DFT results

Li<sub>2</sub>PbSe<sub>2</sub> (P-3m1, trigonal)
functional: GGA-PBEsol
hole mass (harmonic mean over directions): 0.467 m_e
shear modulus (Hill average): 24.20 GPa
Young's modulus (Hill average): 61.05 GPa
elastic constant C11: 71.22 GPa
elastic constant C12: 24.43 GPa

AlSeCl<sub>7</sub> (P1, triclinic), pressurized to 2 GPa
functional: rVV10
remark: without LO-TO splitting
top optical phonon: 522 cm-1

Ag<sub>2</sub>Ni<sub>3</sub>Sn<sub>2</sub> (R-3m, rhombohedral)
functional: GGA-PBEsol
remark: without LO-TO splitting
top optical phonon: 245 cm-1

Mo<sub>2</sub>CoB<sub>2</sub> (Immm, orthorhombic)
functional: r²SCAN
density of states within about 0.2 eV of the Fermi level: 0.518 states/eV per atom
Drude plasma energy (mean over directions): 4.161 eV
resistivity times mean free path, ρλ (mean over directions): 10.93 10⁻¹⁶ Ω m²

Mg<sub>2</sub>Nb<sub>2</sub>O<sub>7</sub> (C2/m, monoclinic)
functional: PET-OMAD-S (machine-learned potential)
remark: without LO-TO splitting
top optical phonon: 904 cm-1

LiVN<sub>2</sub> (I-42d, tetragonal)
functional: HSE
energy of formation: -0.89 eV/atom

WPt<sub>5</sub> (P-62m, hexagonal), uniaxial [1-100] strain of +1%
functional: OFR2
density of states within about 0.2 eV of the Fermi level: 1.074 states/eV per atom
energy relative to the unstrained cell: 1.207 meV/atom
uniaxial stress, positive in tension: 2.634 GPa

SrZn<sub>2</sub>F<sub>6</sub> (P-31m, trigonal), uniaxial [1-100] strain of -2%
functional: r²SCAN
energy relative to the unstrained cell: 1.060 meV/atom
uniaxial stress, positive in tension: -1.192 GPa

Ba<sub>2</sub>Zn<sub>2</sub>AsSbF<sub>2</sub> (P4mm, tetragonal)
functional: DFT-LDA
elastic constant C44: 23.99 GPa
Poisson's ratio (Hill average): 0.311
longitudinal speed of sound in a polycrystal: 3.893 km/s
transverse speed of sound in a polycrystal: 2.037 km/s
elastic Debye temperature: 245.2 K

Ag2ZrCl6 (R-3), -1% biaxial strain in the (0001) plane
functional: PET-MAD-S 1.6+D3(BJ) (machine-learned potential)
volume: 24.2 Å³/atom

PtNiAgAl<sub>3</sub> (P4mm, tetragonal)
functional: DFT-LDA
density of states within about 0.2 eV of the Fermi level: 0.290 states/eV per atom

Ga<sub>2</sub>AlAs<sub>2</sub>Sb<sub>5</sub> (R3m, rhombohedral)
functional: GGA-PBEsol
volume: 29.3 Å³/atom

HfRu<sub>2</sub>As<sub>2</sub> (I4/mmm, tetragonal)
functional: PET-MAD-S 1.6 (machine-learned potential)
volume: 16.3 Å³/atom

CaVB<sub>4</sub> (P6/mmm, hexagonal), at the lattice parameters of CaNbB<sub>4</sub>
functional: r²SCAN+rVV10
resistivity times mean free path, ρλ (along c): 19.80 10⁻¹⁶ Ω m²

ordered Hf<sub>0.5</sub>Zr<sub>0.5</sub>WGe (I4mm, tetragonal)
functional: r²SCAN+SOC
energy of formation: -0.47 eV/atom

beryllium (P6<sub>3</sub>/mmc, hexagonal), sheared by +5.4% between the [0001] and [11-20] axes
functional: WC
calculated band gap: 0.00 eV
observed: unstrained Be (P63/mmc): band gap = 0 eV (a metal, no gap)